Computed values

Formula; Symmetry; System; lab value; Method; Remark; Result
Y4CS3; I4/mmm; -; -; r2SCAN meta-GGA; -; density of states within about 0.2 eV of the Fermi energy 0.294 states/eV per atom
SrCuP; P63/mmc; -; -; GGA-PBEsol; -; density of states within about 0.4 eV of the Fermi energy 0.166 states/eV per atom
TiTe; I41md; neutral Te self-interstitial (Te_{i}), tellurium-rich, 36 atoms/cell; -; AM05; doubtful: it includes the strain energy of another functional's geometry; ΔE_f 4.37 eV
TiS3; Cmcm; 2D sheet, layer number N = 1; -; MACE-MPA-0+D3(BJ) (machine-learned potential); -; cleavage energy 0.49 J/m2
MoTi4; P21/m; (001) slab, 8.0 Å thick; -; HSE06 hybrid DFT; -; density of states within about 0.2 eV of the Fermi energy 1.145 states/eV per atom
Nb2WTi2C5; R3m; Hf substituting for Nb (HfNb) (site 2 of 2), site fraction 1/8; -; HSE06 hybrid DFT; doubtful: the cells may differ in a second way, such as a distortion that only some of them made, so their differences needn't come from the stated change; density of states within about 0.4 eV of the Fermi energy 0.224 states/eV per atom
ordered Sn0.25Ge0.75; P3m1; neutral Sn on the Ge site (SnGe) (site 5 of 6), supercell of 32 atoms; -; r2SCAN meta-GGA; -; "average nearest-neighbor outward relaxation at the defect site 0.110 angstrom; largest displacement of a host atom 0.129 angstrom"
V3NbTa4C8; Pmm2; neutral Ta vacancy defect (Va_{Ta}) (site 2 of 3), 32-atom cell, chemical potentials of the pure elements; -; HSE06 hybrid DFT; doubtful: it includes the strain energy of another functional's geometry; ΔE_f 4.83 eV
brookite TiO2; -; -; formation enthalpy = -941.8 kJ/mol, or -3.254 eV/atom (brookite, 298 K); HSE06 hybrid DFT; doubtful: it includes the strain energy of another functional's geometry; heat of formation -3.21 eV atom⁻¹
ordered LaTa2Si0.5Ge1.5C; I4mm; -; -; PET-MAD-S 1.6 (machine-learned potential); -; "transverse sound velocity v_t of the polycrystalline aggregate 2.914 km s⁻¹; θ_D from the mean sound velocity 368.7 K"
ZnAg2SiO4; Pc; -; -; DD-RSH-CAM; -; "theoretical largest eigenvalue gap in the neighborhood of the Fermi level 3.765 eV; theoretical energy gap between occupied and unoccupied states 3.765 eV"
Al2ZnPtY; I4mm; (100) slab, 12.2 Å thick; -; TM; -; work function 4.25 eV